Simulation summary

We ran DFT-PBEsol on SnPbGe2 (P-4m2, #115) (remark: doubtful) and found that its density of states within about 0.2 eV of the Fermi energy is 0.112 states/eV per atom.